overall ALD reaction Ru(PF₃)₅(g) + 15 HCHO(g) → Ru(s) + 15 CO(g) + 5 PH₃(g) + 15 HF(g) / rev-vdW-DF2 (remark: this method missed its lab check, putting depositions too far uphill) / reaction energy without zero-point or thermal corrections: 15.52 eV / ΔG_rxn (200 °C, each gas at 1 bar): 0.58 eV / ΔG_rxn (300 °C, each gas at 1 bar): -2.19 eV / ΔG_rxn (400 °C, each gas at 1 bar): -4.96 eV
reaction Ti(HN(CH3)2)N* → TiN* + HN(CH3)2* on N/Ti-terminated TiN(100) / rev-vdW-DF2 (remark: this method missed its lab check) / barrier height from the adsorbed reactant to the transition state: 0.75 eV
the reaction POF3* → PF2O* + F* on Rh(211) / RPBE//rev-vdW-DF2 (remark: not checked against measurements) / reaction energy at infinite separation of the adsorbed species: -0.90 eV
the aqueous cleavage of the Si-F bond of SiH(SiH3)2-F (a cluster model of silicon after a halogen's etch) by acid hydrolysis with H3O⁺, 3 further explicit waters, etchant at 1 mol/L, associative path / ωB97M-V/C-PCM//B3LYP-D4 (remark: this method missed its lab check; probably too high, as the hydronium must stay beside the bond) / Gibbs free energy barrier at 25 °C (largest rise from the reactants or any preceding minimum): 91.8 kJ/mol / log10 of the per-bond transition state theory rate in s⁻¹ at 25 °C in 1 M etchant: -3.3
Si0.5Ge0.5(100), with OH on each dimer's Si and H on its Ge, on alternate sides of the row, after replacing 1.6 OH per nm² by F, 1.23 nm² cell / r2SCAN+rVV10 (remark: one random arrangement of the alloy; this method missed its lab check on level shifts) / vacuum-level shift ΔE_vac from the unmodified surface, with the slab-interior potential as reference: 0.48 eV
gas-phase DEA reaction BBr₂I + e⁻ → BBrI⁻ + Br / PBE0-D3(BJ)//ωB97X-D3(BJ) (remark: not checked against measurements) / reaction threshold energy from thermochemistry at 0 K: 2.56 eV
ordered Hf₀.₅Zr₀.₅O₂ [Pc], vacancy-C pair (V_O–C_O), polar orthorhombic phase, Hf and Zr in alternate (001) planes, charge +3, spin 1/2, on the O site with 1 Hf and 2 Zr at a mean 2.11 Å and the O site with 2 Hf and 1 Zr at a mean 2.11 Å, about C1 symmetry, nucleus: O with 2 Hf at 2.11 to 2.26 Å and 2 Zr at 2.15 to 2.29 Å, 2.64 Å from the atom with the most spin / DFT-HSE06 / ¹⁷O HFC principal value Aii (lowest in magnitude): -8.80 MHz / intermediate-magnitude principal value of the ¹⁷O hyperfine tensor: -9.05 MHz / ¹⁷O A-tensor eigenvalue of largest magnitude: -18.9 MHz / core-polarization contribution to the ¹⁷O isotropic hyperfine coupling constant: 2.25 MHz
Au2 Ga1 [Cmc2₁], r2SCAN-optimized geometry with lattice parameters a < c < b / LAK / mean Fermi velocity vF: 8.93 ×10⁵ m/s
isolated Ag⁰–In⁰ atom pair, lowest electronic state found, classical scattering, repulsive part of the potential, vs. center-of-mass energy / scalar-relativistic ωB97M-V (remark: not checked against measurements) / transport cross section at 100 eV: 5.41 Å² / transport cross section at 300 eV: 3.49 Å² / transport cross section at 1000 eV: 1.94 Å² / transport cross section at 3000 eV: 1.06 Å²
Al3 Ru2 [I4/mmm], interstitial Ru (Ruᵢ) / PBEsol + defect scattering theory (remark: not checked against measurements) / direction-averaged residual resistivity per atomic percent in the dilute limit: 62.0 μΩ cm per at.%
amorphous SiO₂ with 4.1 OH/nm², WF6 adsorbed on a full inhibitor layer of (dimethylamino)trimethylsilane (bound by SiMe3(NMe2) + H* → SiC3H9* + C2H7N; 2.8 per nm²), less one molecule per cell,, 1.45 nm² surface unit cell / r2SCAN+rVV10 (remark: not checked against measurements; one patch of a glass that a learned potential made; the slab has a lower form) / non-dissociative adsorption energy (negative if bound): -0.41 eV
amorphous In-Ga-Zn oxide (In:Ga:Zn = 5:1:6), O atom (bonded to 3 In and 1 Zn; 3.03 Å from the defect) at interstitial H (charge -1; as H on metal; nearest metals In at 1.9 Å, Zn at 1.9 Å, Zn at 3.0 Å, In at 3.1 Å and In at 3.3 Å) / LAK on r2SCAN geometries (remark: such values missed their lab check; a learned potential made the glass; usually not the lowest form at this charge) / ¹⁷O NMR quadrupolar coupling parameter C_Q: -3.60 MHz
wurtzite-type GaN with calcium substituted on 25% and tin on 25% of the cation sites, zero stress, one Ga₂₄Ca₁₂Sn₁₂N₄₈ special quasirandom structure (SQS) / DFT-HSE06 (remark: not checked against measurements) / ε⊥(0) relative to c at fixed strain: 10.88 / static dielectric tensor component ε33 at fixed strain: 12.15
Zn-doped rocksalt Al₀.₇₅Sc₀.₂₅N with 6.25% cation substitution and charge-compensating vacancies on 2.08% of the nitrogen sites, zero stress, one Al₃₃Sc₁₂Zn₃N₄₇ special quasirandom structure (SQS) / DFT (LDA) (remark: the same calculation in r2SCAN+rVV10 missed its lab check) / energy difference from the wurtzite phase, E − E_wurtzite: 51.9 meV per formula unit
molybdenum (Mo) [Im3̄m] / RPBE on rescaled r2SCAN geometries (remark: not checked against measurements) / area-normalized bulk ballistic conductance G_bal/A along [100] at 300 K: 1.25 ×10¹⁵ S/m²
Al1 Cu1 [C2/m], (111) facet, outer planes as cut: AlCu/Cu/Al2/Cu2 at depths of 0.0/0.3/1.1/1.4 Å, axes: 12.1 × 4.1 × 6.9 Å / r2SCAN+rVV10//rev-vdW-DF2 (remark: not checked against measurements) / surface energy: 1.81 J/m²